Computed values

When the gas-phase dissociative electron attachment e⁻ + BHMeCl → BHCl⁻ + CH3 is calculated with ωB97M-V//ωB97X-D3(BJ) (remark: not checked against measurements), the thermodynamic threshold energy at 0 K is 3.85 eV. We ran PBE0-D3(BJ)//ωB97X-D3(BJ) on the gas-phase dissociative electron attachment e⁻ + FeCp(SiH3)(CO) → FeCp(CO) + SiH3⁻ (remark: not checked against measurements) and found that its thermodynamic threshold energy at 0 K is 0.58 eV. We ran r2SCAN molecular dynamics on one impact of a neutral 25 eV Ar atom on pristine monoclinic HfO₂(1̄11) (incident along the normal, on a line that passes 0.83 Å from O 1.0 Å below the top and 1.46 Å from Hf 1.5 Å below the top, slab at 0 K) (remark: one trajectory, not a mean) and found that its d_max(Ar) below the top atom of the target (negative above it) is 0.43 Å, its closest approach d_min of the incident particle to any Hf atom is 1.80 Å, its closest approach d_min of the incident particle to any O atom is 1.73 Å, its peak recoil kinetic energy of any single O atom in the slab is 7.48 eV and its peak recoil kinetic energy of any single Hf atom in the slab is 4.13 eV. We ran LAK on r2SCAN geometries on an O atom (bonded to 1 In, 1 Ga and 2 Zn; 3.79 Å from the defect) at interstitial H (charge +1; as a hydroxyl; nearest metals Zn at 2.6 Å, Ga at 2.7 Å, Zn at 2.8 Å, Zn at 2.8 Å and In at 2.9 Å) in amorphous oxide with a metal composition of In:Ga:Zn = 5:1:6 (remark: such values missed their lab check; a learned potential made the glass) and found that its ¹⁷O quadrupolar coupling constant C_Q is -1.81 MHz. We ran r2SCAN meta-GGA on an O atom (bonded to 2 In, 1 Ga and 1 Zn; 3.24 Å from the defect) at interstitial H (charge +1; as a hydroxyl; nearest metals Zn at 2.6 Å, In at 2.6 Å, In at 2.6 Å, Zn at 3.0 Å and Ga at 3.0 Å) in amorphous oxide with a metal composition of In:Ga:Zn = 2:1:1 (remark: not checked against measurements; a learned potential made the glass; without the cell's charged background, about 0.2 eV higher per unit of positive charge; with the core hole its sign may differ) and found that its initial-state O 1s core-level binding energy shift relative to the O average in the defect-free film is 0.50 eV and its initial-state chemical shift of the O 1s XPS binding energy from the same atom's defect-free value is 0.12 eV. We ran B2GP-PLYP-D3(BJ)//ωB97X-D3(BJ) on the gas-phase ion-pair formation e⁻ + SnHMe2 → SnHMe⁺ (rearranged) + CH3⁻ + e⁻ (remark: not checked against measurements) and found that its thermodynamic threshold energy at 0 K is 8.79 eV. We ran r2SCAN meta-GGA on an O atom (neighbours Ga at 1.85 Å (which has 4 O), Ga at 1.85 Å (4 O), Ga at 2.04 Å (6 O); 2.68 Å from the defect) at an O vacancy (charge +2; the missing O was bonded to 2 In and 1 Ga; nearest metals In at 2.4 Å, Ga at 2.6 Å, Ga at 2.8 Å, In at 3.0 Å and Ga at 3.2 Å) in amorphous oxide with a metal composition of In:Ga:Zn = 1:2:1 (remark: such values missed their lab check; a learned potential made the glass) and found that its ¹⁷O quadrupolar coupling constant C_Q is 5.10 MHz and its quadrupolar asymmetry parameter η_Q is 0.78. When the reaction MoO2Cl2 → MoO2Cl* + Cl* at a full inhibitor layer of (dimethylamino)trimethylsilane (bound by SiMe3(NMe2) + H* → SiC3H9* + C2H7N; 3.4 per nm²), less one molecule per cell, on a-InGaZnO₄ slab with 6.9 surface OH per nm² (supercell area 1.16 nm², p_gas = 10 Pa) is calculated with transition-state theory on HSE06-D3(BJ)//r2SCAN+rVV10 (remark: not checked against measurements; one patch of a glass that a learned potential made; the product can fall back, so it assumes a further step that takes 1 s; the slab has a lower form; with estimated vibrations), the log10 of the site-normalized net reaction rate in s⁻¹ at 250 °C, with competing channels neglected is 4.2, the log10 of the site-normalized net reaction rate in s⁻¹ at 400 °C, with competing channels neglected is 1.4 and the log10 of the site-normalized net reaction rate in s⁻¹ at 550 °C, with competing channels neglected is -1.2.